Computed values

## K3IrO5 (space group P3121)
r²SCAN results
⟨V_Bader⟩(K): 19.5 Å^3
⟨V_Bader⟩(Ir): 12.5 Å^3
⟨V_Bader⟩(O): 16.9 Å^3

## CuCo2Se4 (space group C2/m)
r²SCAN results
⟨V_Bader⟩(Cu): 11.4 Å^3
⟨V_Bader⟩(Co): 10.3 Å^3
⟨V_Bader⟩(Se): 22.0 Å^3

## Y6AuTe2 (space group P-62m)
r2SCAN+rVV10 results
⟨V_Bader⟩(Y): 21.6 Å^3
⟨V_Bader⟩(Au): 36.7 Å^3
⟨V_Bader⟩(Te): 39.8 Å^3

## YPt3B (space group P21/m)
r²SCAN results
⟨V_Bader⟩(Y): 13.3 Å^3
⟨V_Bader⟩(Pt): 19.7 Å^3
⟨V_Bader⟩(B): 6.4 Å^3

## SrSnSe2 (space group Pmn21)
r2SCAN+rVV10 results
⟨V_Bader⟩(Sr): 19.3 Å^3
⟨V_Bader⟩(Sn): 25.2 Å^3
⟨V_Bader⟩(Se): 36.0 Å^3

## Ta6FeIn (space group Pm-3)
r²SCAN results
⟨V_Bader⟩(Ta): 17.6 Å^3
⟨V_Bader⟩(Fe): 15.6 Å^3
⟨V_Bader⟩(In): 19.4 Å^3

## Ti3As2 (space group Pnma)
r²SCAN results
⟨V_Bader⟩(Ti): 11.8 Å^3
⟨V_Bader⟩(As): 23.7 Å^3

## Y2IrCu (space group P21/m)
r²SCAN results
⟨V_Bader⟩(Y): 16.2 Å^3
⟨V_Bader⟩(Ir): 31.4 Å^3
⟨V_Bader⟩(Cu): 22.0 Å^3